PBEsol run on Ta₂Mg₂SrBaN₆ [Pmmn] finished: magnetic moment = 0.00 μB/atom
r2SCAN+rVV10 run on Al₃AsS₃ [P3m1] finished: magnetic moment = 0.00 μB/atom
r2SCAN run on Zn₂Au₃Y [P6₃/mmc] finished: magnetic moment = 0.00 μB/atom
r2SCAN run on HgTa₅ [C2/m] finished: magnetic moment = 0.00 μB/atom
r2SCAN+rVV10 run on Nb₂BiS₄ [Imm2] finished: magnetic moment = 0.00 μB/atom
r2SCAN run on Cd₂Cs₂O₃ [C2/m] finished: magnetic moment = 0.00 μB/atom
r2SCAN+U run on PbCu6MnW8O32 [C2] (remark: the magnetic order is undecided) finished: magnetic moment = 0.00 μB/atom
r2SCAN run on TiGd₁₅Si₈O₄₀ [P1] (remark: the magnetic order is undecided) finished: magnetic moment = 0.56 μB/atom
r2SCAN run on Zr₃Te [I-4] finished: magnetic moment = 0.00 μB/atom
r2SCAN+rVV10 run on CaLi₄As₂ [R-3m] finished: magnetic moment = 0.00 μB/atom
r2SCAN+rVV10 run on Al₂CaAs₂ [P6₃/mmc] finished: magnetic moment = 0.00 μB/atom
r2SCAN run on ZnS₂H₂ [Fdd2] finished: magnetic moment = 0.00 μB/atom
r2SCAN run on MgAl2GeP4 [I-42m] finished: magnetic moment = 0.00 μB/atom
r2SCAN+rVV10 run on RuPdSi₂Te₂ [P2₁/c] finished: magnetic moment = 0.00 μB/atom
r2SCAN run on HfPt3Ag2 [P4mm] finished: magnetic moment = 0.00 μB/atom
r2SCAN run on SnNi₄Ho [F-43m] (remark: 4f moments left out) finished: magnetic moment = 0.00 μB/atom
r2SCAN run on SnAuEr [P6₃mc] (remark: 4f moments left out) finished: magnetic moment = 0.00 μB/atom
r2SCAN+rVV10 run on SnSbO4 [Cmmm] finished: magnetic moment = 0.00 μB/atom
r2SCAN run on Fe₂Sc₄BaSb₂ [P4/mmm] finished: magnetic moment = 0.00 μB/atom
r2SCAN+rVV10 run on BiTlCs₂Te₃ [P2₁3] finished: magnetic moment = 0.00 μB/atom
r2SCAN run on Nb₄Ta₂₆CsS₄ [P4/mmm] finished: magnetic moment = 0.00 μB/atom
r2SCAN run on PtSnGe [R-3m] finished: magnetic moment = 0.00 μB/atom
r2SCAN run on Ag8BeV7F48 [C2/m] (remark: the magnetic order is undecided) finished: magnetic moment = 0.05 μB/atom
r2SCAN run on V5ReSi2 [P-4b2] finished: magnetic moment = 0.00 μB/atom
r2SCAN run on AlCuYLi [F-43m] finished: magnetic moment = 0.00 μB/atom
r2SCAN+U run on copper(I) vanadate (Cu₃VO₄) [P-1] finished: magnetic moment = 0.00 μB/atom
r2SCAN+rVV10 run on Rb2ZnCl4 [Pnma] finished: magnetic moment = 0.00 μB/atom
PBEsol run on Sc3Co3Al2Te [P4/nmm] finished: magnetic moment = 0.00 μB/atom
r2SCAN run on Ca4SnGe [P21/m] finished: magnetic moment = 0.00 μB/atom
r2SCAN+rVV10 run on Cs2GeSe3 [Cmce] finished: magnetic moment = 0.00 μB/atom
r2SCAN run on KB₉As₂P₈ [C222] finished: magnetic moment = 0.00 μB/atom
B3LYP run on Ni2In2O7 [Fd-3m] finished: magnetic moment = 0.00 μB/atom